Computed values

Compound & Functional & Remark & Calculated band gap including tail states [eV] \\
\hline
amorphous Si$_{0.85}$Sc$_{0.09}$Ta$_{0.06}$O$_{1.49}$N$_{0.33}$ & HSE06 & a learned potential made the glass & 3.861 \\
amorphous (SiO$_{2}$)$_{0.883}$(Al$_{2}$O$_{3}$)$_{0.117}$ & r2SCAN & a learned potential made the glass & 4.881 \\
amorphous (SiO$_{2}$)$_{0.795}$(Y$_{2}$O$_{3}$)$_{0.114}$(Al$_{2}$O$_{3}$)$_{0.09}$ & HSE06 & a learned potential made the glass & 5.863 \\